hydroxylated α-cristobalite SiO2(101) (single silanols, 4.9 OH/nm²), Cl atom (in Cl2H2O2W; bonded to W) of the adsorbed product of the step O-WCl3(OH)* + H2O → O-WCl2(OH)2* + HCl (earlier: WCl5 binds at O-H and loses Cl as HCl, then H2O replaces the grafted group's Cl with OH, releasing HCl), areal coverage of 0.61 per square nanometer by PBEsol ΔSCF on r2SCAN+rVV10 geometries (remark: its lab check passed, but had no case like this; the product may have lower forms) -> binding energy E_b of the chlorine 2p3/2 level with respect to the vacuum level of the surface without adsorbates (calibrated to one measured line) 204.83 eV
the aqueous cleavage of the Ge-O bond of GeCl(OH)2-OGeH3 (a cluster model of GeO2) by HF with H3O⁺, 3 further explicit waters, etchant at 1 mol/L, its parts already together, associative path by PBE0-D3(BJ)/SMD//B3LYP-D4 (remark: this method missed its lab check) -> G(reactant complex) − G(separated reactants) at 25 °C 16.6 kJ mol⁻¹